A palladium dopant on an antimony site (Pd_Sb) in rhombohedral diantimony tritelluride (using elemental reference phases for the atomic chemical potentials) was studied in r²SCAN+rVV10 with HSE06 band edges (remark: an unsure finite-size correction; not checked against measurements), where its defect formation energy at mid-gap equals 0.13 eV and its most stable charge state with the Fermi level at midgap equals -1 e. Within HSE06, a gadolinium dopant on a zinc site (Gd_Zn) in zinc telluride (using elemental reference phases for the atomic chemical potentials) (remark: the guest's 4f shell is frozen; not checked against measurements) is found to have a defect formation energy at mid-gap of -0.45 eV, a most stable charge state with the Fermi level at midgap of 1 e, a formation energy at the VBM for charge state +1 of -1.61 eV, a formation energy at the VBM for charge state 0 of 0.30 eV and a formation energy at the VBM for charge state -1 of 2.53 eV. The fluorine interstitial (F_i) in bixbyite lanthanum sesquioxide (using elemental reference phases for the atomic chemical potentials) was studied in HSE06 (remark: a lower state may be missing; not checked against measurements), where its defect formation energy at mid-gap equals -3.93 eV, its most stable charge state with the Fermi level at midgap equals -1 e and its formation energy at the VBM for charge state -1 equals -1.46 eV. A niobium dopant on a silicon site (Nb_Si) in silicon carbodiimide nitride (Aea2) (using elemental reference phases for the atomic chemical potentials) was studied in rev-vdW-DF2 with HSE06 band edges (remark: not converged with the cell's size; not checked against measurements), where its defect formation energy at mid-gap equals 2.48 eV and its most stable charge state with the Fermi level at midgap equals 0.00 e. The copper interstitial (Cu_i) in ordered Mg0.5Zn0.5Se (P-4m2) (atomically ordered alloy, each species in equilibrium with its pure elemental phase) was studied in r²SCAN+rVV10 with HSE06 band edges (remark: a lower state may be missing; not checked against measurements), where its defect formation energy at mid-gap equals 1.03 eV and its most stable charge state with the Fermi level at midgap equals 1 e. A carbon dopant on a magnesium site (C_Mg) in rutile magnesium difluoride (P42/mnm) (using elemental reference phases for the atomic chemical potentials) was studied in r²SCAN with HSE06 band edges (remark: not checked against measurements), where its defect formation energy at mid-gap equals 13.10 eV and its most stable charge state with the Fermi level at midgap equals 0.00 e. A barium dopant on a zinc site (Ba_Zn) in zinc monoselenide (using elemental reference phases for the atomic chemical potentials) was studied in rev-vdW-DF2 with HSE06 band edges (remark: not converged with the cell's size; not checked against measurements), where its defect formation energy at mid-gap equals -0.64 eV and its most stable charge state with the Fermi level at midgap equals 0.00 e. An iridium dopant on a tantalum site (Ir_Ta) in anosovite-type tritantalum pentanitride (Wyckoff position 8f, coordinated by 6 N at 2.09 Å on average, all Δμ = 0) was studied in r²SCAN with HSE06 band edges (remark: not checked against measurements), where its defect formation energy at mid-gap equals 7.02 eV and its most stable charge state with the Fermi level at midgap equals -1 e.